crystal	symmetry	system	method	result	expt.
V-Cr-Ir compound V$_3$CrIr$_4$	Cmmm	-	r2SCAN	ρ$_{calc}$ 14.77 g cm⁻³; decomposition energy ΔE$_d$ (compound minus competing phases) 23 meV atom⁻¹; cohesive energy E$_c$ 6.22 eV atom⁻¹; DOS(E$_F$) 0.71 per eV per atom	-
Cs2CaCl4	I4/mmm	-	r2SCAN+rVV10	ρ$_{calc}$ 3.05 g cm⁻³; decomposition energy ΔE$_d$ (compound minus competing phases) 7 meV atom⁻¹; cohesive energy E$_c$ 3.87 eV atom⁻¹	-
AgScTe$_2$ (silver scandium telluride)	P$\bar{3}$m1	-	r2SCAN+rVV10	ρ$_{calc}$ 6.48 g cm⁻³; decomposition energy ΔE$_d$ (compound minus competing phases) 4 meV atom⁻¹; cohesive energy E$_c$ 4.00 eV atom⁻¹	-
MoCr$_{47}$C$_{48}$ (molybdenum chromium carbide)	P$\bar{6}$2m	-	r2SCAN	ρ$_{calc}$ 6.55 g cm⁻³; decomposition energy ΔE$_d$ (compound minus competing phases) 93 meV atom⁻¹; cohesive energy E$_c$ 5.49 eV atom⁻¹; DOS(E$_F$) 0.29 per eV per atom	-
Zr-Nb-Ni compound ZrNbNi$_6$	P$\bar{6}$m2	-	PBEsol	ρ$_{calc}$ 9.10 g cm⁻³; decomposition energy ΔE$_d$ (compound minus competing phases) 12 meV atom⁻¹; DOS(E$_F$) 0.61 per eV per atom	-
CrGeTe3	R-3	-	rev-vdW-DF2	ρ$_{calc}$ 6.03 g cm⁻³; decomposition energy ΔE$_d$ (compound minus competing phases) 19 meV atom⁻¹	density = 6.091 g/cm³ (trigonal, 293 K, calculated from X-ray cell)
Sn15VTe16	Im-3m	-	r2SCAN+rVV10	ρ$_{calc}$ 6.45 g cm⁻³; decomposition energy ΔE$_d$ (compound minus competing phases) 20 meV atom⁻¹; cohesive energy E$_c$ 3.32 eV atom⁻¹; DOS(E$_F$) 0.00 per eV per atom	-
Zr6Nb2O17	C2	-	r2SCAN	ρ$_{calc}$ 6.18 g cm⁻³; decomposition energy ΔE$_d$ (compound minus competing phases) 20 meV atom⁻¹; cohesive energy E$_c$ 7.30 eV atom⁻¹	-
Cu8In4Al4Te15S	P1	-	HSEsol	ρ$_{calc}$ 5.71 g cm⁻³; decomposition energy ΔE$_d$ (compound minus competing phases) 20 meV atom⁻¹	-
Nb6PdGa	Pm-3	-	revTPSS	ρ$_{calc}$ 8.98 g cm⁻³; DOS(E$_F$) 1.79 per eV per atom	-
NaNbO$_2$ (sodium niobium oxide)	P6$_3$/mmc	ISPIN = 1	r2SCAN+rVV10	ρ$_{calc}$ 5.69 g cm⁻³; cohesive energy E$_c$ 5.92 eV atom⁻¹	-
Zr3GaC4	Pm-3m	-	r2SCAN	ρ$_{calc}$ 6.40 g cm⁻³; decomposition energy ΔE$_d$ (compound minus competing phases) 456 meV atom⁻¹; cohesive energy E$_c$ 6.60 eV atom⁻¹; DOS(E$_F$) 0.32 per eV per atom	-
C49 TiSi2	Cmcm	-	r2SCAN	ρ$_{calc}$ 4.07 g cm⁻³; decomposition energy ΔE$_d$ (compound minus competing phases) -16 meV atom⁻¹; cohesive energy E$_c$ 5.22 eV atom⁻¹; DOS(E$_F$) 0.24 per eV per atom	density = 3.9 g/cm³ (C49)
Ru-Ir compound Ru$_{63}$Ir	Fmm2	-	r2SCAN	ρ$_{calc}$ 12.60 g cm⁻³; decomposition energy ΔE$_d$ (compound minus competing phases) 1 meV atom⁻¹; cohesive energy E$_c$ 6.31 eV atom⁻¹; DOS(E$_F$) 0.72 per eV per atom	-
Sc-Pd-In compound ScPdIn$_2$	I4/mmm	-	r2SCAN	ρ$_{calc}$ 7.83 g cm⁻³; decomposition energy ΔE$_d$ (compound minus competing phases) 55 meV atom⁻¹; cohesive energy E$_c$ 3.85 eV atom⁻¹; DOS(E$_F$) 0.63 per eV per atom	-
YIn$_2$Te$_4$ (yttrium indium telluride)	R$\bar{3}$m	-	r2SCAN	ρ$_{calc}$ 5.34 g cm⁻³; decomposition energy ΔE$_d$ (compound minus competing phases) 92 meV atom⁻¹; cohesive energy E$_c$ 3.39 eV atom⁻¹; DOS(E$_F$) 0.52 per eV per atom	-
Sn$_{16}$PoS$_{31}$	R3m	-	r2SCAN	ρ$_{calc}$ 4.45 g cm⁻³; decomposition energy ΔE$_d$ (compound minus competing phases) 17 meV atom⁻¹; cohesive energy E$_c$ 3.50 eV atom⁻¹	-
Rb$_2$TiP$_2$ (rubidium titanium phosphide)	Ibam	-	optB86b-vdW	ρ$_{calc}$ 3.00 g cm⁻³; decomposition energy ΔE$_d$ (compound minus competing phases) 6 meV atom⁻¹	-
gadolinium chromate(V) zircon	-	-	r2SCAN	ρ$_{calc}$ 5.57 g cm⁻³; decomposition energy ΔE$_d$ (compound minus competing phases) -14 meV atom⁻¹; cohesive energy E$_c$ 5.94 eV atom⁻¹; DOS(E$_F$) 0.22 per eV per atom	-
beta-VO(SO4)	Pnma	-	r2SCAN+U	ρ$_{calc}$ 3.29 g cm⁻³; decomposition energy ΔE$_d$ (compound minus competing phases) -20 meV atom⁻¹	VO(SO4) (α, P4/n): density = 3.36 g/cm³ (powder, X-ray density)
Y$_6$IrO$_{12}$ (yttrium iridium oxide)	R$\bar{3}$	-	r2SCAN	ρ$_{calc}$ 5.95 g cm⁻³; decomposition energy ΔE$_d$ (compound minus competing phases) -24 meV atom⁻¹; cohesive energy E$_c$ 6.73 eV atom⁻¹	-
Al$_{32}$PN$_{31}$	P$\bar{4}$3m	-	r2SCAN	ρ$_{calc}$ 3.23 g cm⁻³; decomposition energy ΔE$_d$ (compound minus competing phases) 65 meV atom⁻¹; cohesive energy E$_c$ 5.71 eV atom⁻¹	-
LiLaAuGe$_2$ (lithium lanthanum gold germanide)	I$\bar{4}$m2	-	r2SCAN	ρ$_{calc}$ 8.09 g cm⁻³; decomposition energy ΔE$_d$ (compound minus competing phases) -40 meV atom⁻¹; cohesive energy E$_c$ 4.12 eV atom⁻¹; DOS(E$_F$) 0.26 per eV per atom	-
Nb2(PO4)3	R-3c	-	r2SCAN+rVV10	ρ$_{calc}$ 3.24 g cm⁻³; decomposition energy ΔE$_d$ (compound minus competing phases) -9 meV atom⁻¹; cohesive energy E$_c$ 6.05 eV atom⁻¹; DOS(E$_F$) 0.17 per eV per atom	-